First-principles data

When orthorhombic Sr₂Pt₅Zn₅ (Amm2) (cell parameters taken from Sr₂Pt₅Cd₅) is calculated with DFT-PBEsol, the density of states within about 0.4 eV of the Fermi level is 0.387 states/eV per atom.
We ran DFT-PBEsol on orthorhombic Fe₃Co₃Pb₂C₂ (Pmmm) and found that its formation energy is 0.23 eV/atom.
We ran DFT-PBEsol on rhombohedral Ga₅ScN₆ (R3) and found that its computed smallest direct gap is 2.203 eV.
We ran DFT-PBEsol on tetragonal HfZr₂TaO₈ (P4̄m2) (ε_biax = -2% in the (100) plane) and found that its lattice constant c is 9.994 Å, its density is 8.788 g/cm³, its mean distance to the nearest neighbour is 2.071 Å, its shortest distance from Zr to its first shell of neighbours is 2.067 Å, its longest distance from Zr to its first shell of neighbours is 2.325 Å and its strain normal to the (100) plane is 1.571 %.
When monoclinic CaAgZn (C2/m) (ε_biax = -0.75% in the (001) plane) is calculated with DFT-PBEsol, the volume is 21.0 Å³/atom.
We ran SevenNet-l3i5 (machine-learned potential) on La2PbZrO6 (R-3) and found that its bulk modulus is 87 GPa.
When a sheet of Sn2SSe is calculated with DFT-PBE, the ionization energy is 4.23 eV.
We ran PBE+D3(BJ) on AgInSe2 (P3m1) and found that its density of states at the Fermi level is 0.209 states/eV per atom.